First-principles data

harmonic transition-state theory on rev-vdW-DF2 run on surface reaction CH3CH2OH(ads) + Br(ads) → CH3CH2O(ads) + HBr(ads) on Mo(110) (remark: this method missed its lab check on barriers) finished: log10 of the forward reaction rate per site in s⁻¹ at unit coverages and 200 °C = 0.4, log10 of the forward reaction rate per site in s⁻¹ at unit coverages and 300 °C = 2.6, log10 of the forward reaction rate per site in s⁻¹ at unit coverages and 400 °C = 4.1, log10 of the reverse rate coefficient in s⁻¹ per surface site at 300 °C, for unit coverages of the reacting species = 9.5
harmonic transition-state theory on r2SCAN+rVV10//rev-vdW-DF2 run on reaction RuO(tmm)* → RuO* + tmm* on Ru(10-11), tmm: trimethylenemethane (remark: the same calculation in rev-vdW-DF2 missed its lab check on barriers; DFT didn't follow the whole path) finished: log10 k_fwd (s⁻¹) at 200 °C = 5.7, log10 k_fwd (s⁻¹) at 300 °C = 7.0, log10 k_fwd (s⁻¹) at 400 °C = 8.0, log10 of the reverse rate coefficient in s⁻¹ per surface site at 300 °C, for unit coverages of the reacting species = 7.8